Simulation summary

hydroxylated α-cristobalite SiO2(101) (single silanols, 4.9 OH/nm²), reaction O-ZnMe* + NH3 → O-Zn(NH2)* + CH4 (co-reactant's ligand exchange; following O-H* + ZnMe2 → O-ZnMe* + CH4; the grafted Zn is bonded to one O of the surface), in-plane supercell area of 1.63 nm² by HSE06-D3(BJ)//r²SCAN+rVV10 with a CCSD(T) cluster correction (remark: r2SCAN+rVV10 missed its lab check on barriers) → Ea (from the adsorbed state) 1.13 eV, saddle-point energy relative to the reactant asymptote 0.17 eV, Eb,rev from an intermediate state 1.52 eV, overall barrier height including desorption, max(Ej − Ei) over all states i and later states j 1.13 eV
H-covered Si(111), reaction SnCl2(g) + H* → SnHCl2* (insertion in a surface bond) at a surface Si atom, 1.15 nm² cell by RPBE//r²SCAN+rVV10 (remark: not checked against measurements) → Ea (from the adsorbed state) 1.65 eV, saddle-point energy relative to the reactant asymptote 1.71 eV, reverse activation energy 1.31 eV, overall barrier Eb (biggest climb from any state to a downstream state in the energy diagram) 1.71 eV
Ge(100)-(2×1), with one Br on each dimer atom, etch step (*Ge)2(*GeBr)GeBr + HCl(g) → (*Ge)2GeBrCl + *GeHBr (HCl breaking the Ge-Ge dimer bond), 1.28 nm² cell by HSE06-D3(BJ)//r²SCAN+rVV10 with a ωB97M-V cluster correction (remark: r2SCAN+rVV10 missed its lab check on barriers) → energy barrier from the adsorbed reactants to the transition state 2.14 eV, saddle-point energy relative to the separated-reactant asymptote 1.98 eV, reverse activation energy 1.51 eV
β-Si3N4(0001) with 6.0 NH2 and 6.0 NH per nm², reaction N-H* + N-B(NH2)2* → (N)2B(NH2)* + NH3 (condensation; following N-H* + BCl3 → N-BCl2* + HCl and then N-BCl2* + NH3 → N-BCl(NH2)* + HCl and then N-BCl(NH2)* + NH3 → N-B(NH2)2* + HCl; the grafted B is bonded to one NH of the surface), 1.50 nm² cell by RPBE//r²SCAN+rVV10 (remark: not checked against measurements; a higher saddle may lie on the way; the saddle covers only part of the step) → Ea 1.97 eV, backward activation energy from the adsorbed product complex 0.28 eV